First-principles data

When CaReO4Cl [C2/m, #12] is calculated with DFT (r2SCAN), the nearest neighbours (Re–O) is 1.72 Å, the nearest neighbours (Ca–O) is 2.36 Å and the nearest neighbours (Ca–Cl) is 2.67 Å.
When RbNbOI4 [C2, #5] is calculated with r2SCAN+rVV10, the nearest neighbours (Nb–O) is 1.75 Å, the nearest neighbours (Nb–I) is 2.78 Å and the nearest neighbours (Rb–I) is 3.61 Å.